DFT results

crystal	space group	system	functional	remark	result
TaMoSe4	-	2D form, uniaxially strained in-plane by +2%, normal to a shortest lattice vector	DFT-r2SCAN	-	density of states within about 0.2 eV of the Fermi energy 0.493 states/eV per atom; strain energy Es 3.870 meV atom⁻¹; 2D uniaxial stress σ (positive in tension) 1.934 N/m
NiAs-type TiTe	P63/mmc	-	DFT-PBEsol	-	density of states within about 0.2 eV of the Fermi energy 0.756 states/eV per atom
ReCuPt4Ga2	R-3m	-	WC	-	density of states within about 0.2 eV of the Fermi energy 0.721 states/eV per atom; spin polarization near EF -0.12 %
monoclinic Ni3Se4	-	(010)-plane biaxial strain: +4.5%, cell clamped out of plane	LAK	-	density of states within about 0.2 eV of the Fermi energy 0.644 states/eV per atom
α-Sn	-	-	AM05	-	density of states within about 0.2 eV of the Fermi energy 0.066 states/eV per atom
BaPbGe2O6	P4/mmm	-	DFT-PBEsol	-	density of states within about 0.2 eV of the Fermi energy 0.166 states/eV per atom; polycrystalline shear modulus in the Voigt-Reuss-Hill approximation 114.8 GPa; VRH-averaged elastic modulus E 280.9 GPa; elastic constant C11 273.7 GPa; elastic constant C12 118.3 GPa; elastic constant C13 115.2 GPa
InGaSb2	R-3m	-	DFT-PBE	-	density of states within about 0.2 eV of the Fermi energy 0.612 states/eV per atom; mean carrier speed at the Fermi energy 8.657 10⁵ m/s; polycrystalline shear modulus in the Voigt-Reuss-Hill approximation 13.36 GPa; VRH-averaged elastic modulus E 36.87 GPa; elastic constant C11 68.77 GPa; elastic constant C12 35.19 GPa
Pd6Ge2Si	P-6	under biaxial strain of +1% in the (0001) plane	DFT-r2SCAN	-	density of states within about 0.2 eV of the Fermi energy 0.207 states/eV per atom
ZrWC	Ima2	-	MS2	-	density of states within about 0.2 eV of the Fermi energy 0.444 states/eV per atom
HfW2MoN4	P-3m1	-	AM05	-	density of states within about 0.2 eV of the Fermi energy 0.351 states/eV per atom
Ta2GaC MAX phase	P63/mmc	-	DFT-PBEsol	-	density of states within about 0.2 eV of the Fermi energy 0.390 states/eV per atom
BaSrTi2Se6	P4/mmm	at 4 GPa	DFT-r2SCAN	doubtful	density of states within about 0.2 eV of the Fermi energy 0.262 states/eV per atom
Hf2Ti3CN4	R3m	-	revTPSS	-	density of states within about 0.2 eV of the Fermi energy 0.347 states/eV per atom
CoPt2Cu	Pmmm	-	DFT-PBEsol	-	density of states within about 0.2 eV of the Fermi energy 0.923 states/eV per atom; mean carrier speed at the Fermi energy 3.334 10⁵ m/s; spin polarization near EF -58.68 %; maximum spin magnetic moment on a single atom 2.045 μB
TaNb2P3	P-3m1	-	DFT-PBE	-	density of states within about 0.2 eV of the Fermi energy 0.727 states/eV per atom
Ag2Al3	P-3m1	-	r²SCAN+D4	-	density of states within about 0.2 eV of the Fermi energy 0.275 states/eV per atom
MnFeCo	I4mm	under +3.38% shear between [100] and [001]	DFT-PBE	doubtful	density of states within about 0.2 eV of the Fermi energy 1.501 states/eV per atom; mean carrier speed at the Fermi energy 2.505 10⁵ m/s; spin polarization near EF -28.01 %; maximum spin magnetic moment on a single atom 1.878 μB; strain energy Es 5.803 meV atom⁻¹; tangential stress 5.077 GPa
SiSbBr	P3m1	-	r²SCAN+rVV10	-	density of states within about 0.2 eV of the Fermi energy 0.283 states/eV per atom; mean carrier speed at the Fermi energy 4.624 10⁵ m/s
MgZn3Bi2S	P4/mmm	-	DFT-r2SCAN	-	density of states within about 0.2 eV of the Fermi energy 0.336 states/eV per atom
RuCoNi2Al4	R-3m	under biaxial strain of +1.6% in the (0001) plane	DFT-r2SCAN	-	density of states within about 0.2 eV of the Fermi energy 0.234 states/eV per atom; spin polarization near EF 26.31 %; maximum spin magnetic moment on a single atom 1.274 μB
Ni3Al	Fm-3m	-	LAK	-	density of states within about 0.2 eV of the Fermi energy 0.728 states/eV per atom; mean carrier speed at the Fermi energy 2.997 10⁵ m/s
AgInSe2	R-3m	uniaxial [1-100] strain of +2.4%, laterally clamped	DFT (LDA)	-	density of states within about 0.2 eV of the Fermi energy 0.379 states/eV per atom; mean carrier speed at the Fermi energy 4.785 10⁵ m/s
In4ISe2S	Cm	under 1 GPa pressure	rev-vdW-DF2	-	density of states within about 0.2 eV of the Fermi energy 0.463 states/eV per atom
fcc Pd	-	under biaxial strain of +1% in the (001) plane	DFT-PBEsol	-	density of states within about 0.2 eV of the Fermi energy 2.118 states/eV per atom; mean carrier speed at the Fermi energy 2.971 10⁵ m/s; strain energy Es 1.327 meV atom⁻¹; mean biaxial stress (tension positive) 1.405 GPa
AuGa2	P-3m1	-	AM05	-	density of states within about 0.2 eV of the Fermi energy 0.289 states/eV per atom
VPBr	P-6m2	on the lattice of TaPBr	DFT-r2SCAN	-	density of states within about 0.2 eV of the Fermi energy 0.737 states/eV per atom
hcp Hf	P63/mmc	at 1.5 GPa	DFT-r2SCAN	-	density of states within about 0.2 eV of the Fermi energy 0.666 states/eV per atom; mean carrier speed at the Fermi energy 4.267 10⁵ m/s
Ru3NiSi4	Pm	under biaxial strain of -3.6% in the (100) plane	LDA (VWN)	-	density of states within about 0.2 eV of the Fermi energy 0.361 states/eV per atom
Al2MnCu	P4/mmm	-	DFT (LDA)	-	density of states within about 0.2 eV of the Fermi energy 0.453 states/eV per atom; mean carrier speed at the Fermi energy 4.140 10⁵ m/s; spin polarization near EF -14.72 %; maximum spin magnetic moment on a single atom 2.025 μB
ordered Ta2.5Nb0.5Sb	P-4m2	under biaxial strain of +1% in the (001) plane	DFT (LDA)	-	density of states within about 0.2 eV of the Fermi energy 0.400 states/eV per atom
ordered Zr0.75Ti0.25N	P4/mmm	under biaxial strain of +0.75% in the (001) plane	DFT (LDA)	-	density of states within about 0.2 eV of the Fermi energy 0.381 states/eV per atom; strain energy Es 2.623 meV atom⁻¹; mean biaxial stress (tension positive) 4.825 GPa
Nb3Mo3Al2	R32	under biaxial strain of +2% in the (0001) plane	DFT-PBE	-	density of states within about 0.2 eV of the Fermi energy 0.919 states/eV per atom; strain energy Es 10.63 meV atom⁻¹; mean biaxial stress (tension positive) 5.060 GPa